DFT results

Bi4Se2S [R-3m], at 3 GPa | HISS | computed band gap 0.00 eV
K₂HSBr [P2₁/m] | HSE06 | computed band gap 4.55 eV
Ga₂Al₃P₃As₂ [Imm2], at 1 GPa | r2SCAN | computed band gap 1.77 eV
gold tin antimonide (AuSn₂Sb) [R3̄m] | r2SCAN | computed band gap 0.00 eV
Mg3Cd2Se5 [I-4m2] | PBEsol+D3 | computed band gap 1.66 eV
intermetallic Sc₃CuRh₂Ga₃ [P6̄2m] | LDA (VWN) | computed band gap 0.00 eV
α′-Ag3In [Pm-3m], +1.8% shear strain between [110] and [001] | HSE06 | computed band gap 0.00 eV
intermetallic CuPdAu₇ [P312] | HSE06 | computed band gap 0.00 eV
cobalt platinum silicide (CoPtSi₂) [Pmn2₁] | HSE06 | computed band gap 0.00 eV
magnesium scandium gallium oxide (Mg₃ScGaO₆) [R3m] | HSE06 | computed band gap 4.40 eV
rhombohedral lanthanum gallate, +1.2% strain applied along the [11̄00] axis | HSE06 | computed band gap 5.38 eV; vs lab value: unstrained LaGaO3 (orthorhombic perovskite, Pnma): band gap = 4.4 eV
intermetallic CaZnSn [P6₃mc], at 1.5 GPa | r2SCAN | computed band gap 0.00 eV